Computed values

Q: What does r²SCAN+rVV10 give for PtTe (#194)?
A: The ρ is 12.39 g/cm3, the energy relative to competing phases is 184 meV per atom, the atomisation energy per atom is 4.50 eV per atom and the density of states at the Fermi energy is 0.56 per eV per atom.